{"compound": "AgBaTeF", "space_group": "P4/nmm", "method": "r2SCAN+rVV10", "magnetization M [μ_B/atom]": 0.00}
{"compound": "AlHSe", "space_group": "P3m1", "method": "LDA", "magnetization M [μ_B/atom]": 0.00}
{"compound": "(H3O)Ge2H2Br", "space_group": "P3m1", "method": "r2SCAN+rVV10", "magnetization M [μ_B/atom]": 0.00}
{"compound": "Mo2BC", "space_group": "Cmcm", "method": "PBE", "magnetization M [μ_B/atom]": 0.00}
{"compound": "Rb3Cl2F5", "space_group": "P-3m1", "method": "r2SCAN", "magnetization M [μ_B/atom]": 0.00}
{"compound": "NdTmSbTe3", "space_group": "Pmm2", "method": "r2SCAN+rVV10", "remark": "4f moments left out", "magnetization M [μ_B/atom]": 0.00}
{"compound": "intermetallic Hf2NiIr4Pt", "space_group": "P4/mmm", "method": "r2SCAN", "magnetization M [μ_B/atom]": 0.00}
{"compound": "Heusler ScPd2In", "method": "PBEsol", "magnetization M [μ_B/atom]": 0.00}
{"compound": "Y3SbTe3", "space_group": "Pm-3m", "method": "r2SCAN+rVV10", "magnetization M [μ_B/atom]": 0.00}
{"compound": "barium gold antimonide BaAuSb", "space_group": "P6_3/mmc", "method": "optB86b-vdW", "magnetization M [μ_B/atom]": 0.00}
{"compound": "NaMgBO3", "space_group": "C2/m", "method": "r2SCAN+rVV10", "magnetization M [μ_B/atom]": 0.00}
{"compound": "barium zinc thorium nitride BaZnTh2N4", "space_group": "R-3m", "method": "r2SCAN+rVV10", "magnetization M [μ_B/atom]": 0.10}